Computed values

Q: What does PET-MAD-S 1.6 (machine-learned potential) give for Sc₂Cu₂Al₂InSn [Cmmm, No. 65]?
A: The K0 is 85 GPa.

Q: What does rev-vdW-DF2 give for V₂Nb₂S₅Se₃ [Pm, No. 6] (ferromagnetic order)?
A: The average DOS within approximately ±0.4 eV of the Fermi level is 0.595 states/eV per atom, the spin polarisation near the Fermi level is 11.13 % and the largest local magnetic moment (spin contribution) is 0.789 Bohr magnetons.

Q: What does SOGGA give for As₂S₂Se [R3̄m, No. 166] (under biaxial strain of +1.5% in the (0001) plane, other dimensions fixed)?
A: The effective mass of electrons is 0.16 mₑ.

Task: estimate the r2SCAN result for Mg2Zn3S4Te [R3m].
Answer: formation energy per atom -1.05 eV per atom

Task: estimate the HSE06+D3 result for C₄F₆ [R3̄m, No. 166] (remark: doubtful: two programs disagree under rVV10).
Answer: a-axis length 7.750 Å and unit-cell parameter c 8.021 Å

Experimentally, MnTe2 (Pa-3) has an ordered moment of 5 μB (cubic, for Mn, 4.2 K).
Q: What does LDA give for pyrite-type manganese ditelluride [Pa3̄, No. 205]?
A: The average DOS within approximately ±0.4 eV of the Fermi level is 0.862 states/eV per atom and the largest local magnetic moment (spin contribution) is 4.047 Bohr magnetons.

Task: estimate the r2SCAN result for TiNbRu₂Co₂ [Imm2, No. 44] (biaxial ε∥ = +2.25%, (010) plane).
Answer: a-axis length 4.880 Å, unit-cell edge length b 4.883 Å, unit-cell parameter c 7.078 Å, density ρ 9.072 g cm⁻³, average nearest-neighbour interatomic distance 2.578 Å and shortest Ti–neighbor distance in the first coordination shell 2.858 Å

Q: What does TASK give for Zn2GePbP4 [I-4]?
A: The computed lowest direct band-gap energy E_dir is 1.155 eV.

When unstrained Pb3O4 (red lead, P42/mbc) is measured, the band gap is 2.14 eV.
Task: estimate the HSE12s result for Pb₃O₄ (lead tetroxide) [Pbam, No. 55] (biaxial ε∥ = -0.5%, (001) plane).
Answer: computed E_gap 2.04 eV

Task: estimate the PBEsol result for Cu₂PtAl₃ [P4/mmm, No. 123].
Answer: average DOS within approximately ±0.2 eV of the Fermi level 0.251 states/eV per atom

Task: estimate the PBEsol result for monoclinic NiCo₂Se₄ [C2/m, No. 12].
Answer: formation energy per atom -0.34 eV per atom

Task: estimate the r2SCAN result for K₂SnAs₂ [Ibam, No. 72] (+1.6% axial strain in the [010] direction).
Answer: energy relative to the unstrained structure 0.656 meV atom⁻¹ and stress along the uniaxial loading direction (positive for tension) 0.403 GPa

Task: estimate the PET-OMat-S (machine-learned potential) result for Au3TeSe3Br [R3m].
Answer: lowest zone-center optical phonon frequency (negative if imaginary) 22.39 cm-1

Task: estimate the r2SCAN result for NiAs-type AlP [P63/mmc] (-0.75% biaxial strain in the (11-20) plane).
Answer: εzz (z normal to the (112̄0) plane) 0.514 %

Task: estimate the LAK result for Pb3ZrTi2O9 [Cmmm] (at 6 GPa) (remark: doubtful).
Answer: effective mass of electrons 0.79 mₑ

Task: estimate the PET-OMat-S (machine-learned potential) result for HgZn₄SSe₄ [I4̄m2, No. 119].
Answer: average volume per atom 24.2 Å^3/atom

Task: estimate the LDA result for Cd₃S₂Te [P6₃mc, No. 186] (remark: doubtful: it includes the strain energy of another functional's geometry).
Answer: formation energy per atom -0.51 eV per atom

Task: estimate the r²SCAN-L result for Pb₄N₂BrI [R3̄m, No. 166].
Answer: average DOS within approximately ±0.2 eV of the Fermi level 0.109 states/eV per atom

Task: estimate the PBEsol result for Ti5WCu4 [P4/mmm].
Answer: density ρ 7.806 g cm⁻³, average nearest-neighbour interatomic distance 2.650 Å, a-axis length 3.109 Å, unit-cell parameter c 14.90 Å and average nearest-neighbor distance at the 8-coordinate Cu site 2.654 Å

Q: What does LDA give for Mn2AlB2 MAB phase [Cmmm]?
A: The magnetic moment per atom is 0.11 μB/atom.

Q: What does PBEsol give for CV2 [Pbcn] (+1% uniaxial strain along [100])?
A: The average DOS within approximately ±0.4 eV of the Fermi level is 0.674 states/eV per atom, the energy relative to the unstrained structure is 0.876 meV atom⁻¹ and the stress along the uniaxial loading direction (positive for tension) is 3.199 GPa.

Task: estimate the evGW0@r²SCAN result for alpha-tetrafluoromethane [C2/c, No. 15] (under biaxial strain of +1.5% in the (001) plane, other dimensions fixed).
Answer: computed E_gap 15.15 eV

Task: estimate the HSE03 result for LiCu3ZrTe4 [P-43m] (+2.4% shear strain between [001] and [110]).
Answer: computed E_gap 1.97 eV

Q: What does SevenNet-l3i5 (machine-learned potential) give for SrCu₂SbF₈ [P1̄, No. 2]?
A: The lowest zone-center optical phonon frequency (negative if imaginary) is -118.1 cm-1.

Q: What does Hartree-Fock give for InB₃AsSb₃ [Amm2, No. 38] (remark: doubtful)?
A: The computed E_gap is 5.97 eV.

Task: estimate the PET-OMat-S (machine-learned potential) result for Sc₄Rh₈Zn₂InGa [I4/mmm, No. 139].
Answer: lowest zone-center optical phonon frequency (negative if imaginary) 100.7 cm-1

Task: estimate the SevenNet-l3i5 (machine-learned potential) result for LaRu₂FeO₆ [R3, No. 146] (biaxial ε∥ = +1.2%, (0001) plane).
Answer: energy relative to the unstrained structure 2.375 meV atom⁻¹ and direction-averaged in-plane stress σip (positive for tension) 2.772 GPa

Task: estimate the PBEsol result for Nb₂CoIrPd₈ [P4̄m2, No. 115].
Answer: average volume per atom 15.2 Å^3/atom

Q: What does SevenNet-0 (machine-learned potential) give for Mn₃Ni₂ [P4/mmm, No. 123]?
A: The polycrystalline shear modulus in the Voigt-Reuss-Hill approximation is 44.60 GPa, the Young's modulus (Voigt–Reuss–Hill average) is 122.9 GPa, the C11 is 184.8 GPa, the C12 is 142.2 GPa, the C13 is 168.8 GPa and the C33 is 230.8 GPa.

Q: What does r2SCAN give for Hf5NbCo4 [P4/mmm]?
A: The formation energy per atom is -0.31 eV per atom.

Task: estimate the WC result for Pb2TiO4 [I4/mmm] (at 12 GPa).
Answer: computed E_gap 1.12 eV

Q: What does HSE06 give for YCuSn2S4 [P2/m]?
A: The computed E_gap is 1.11 eV.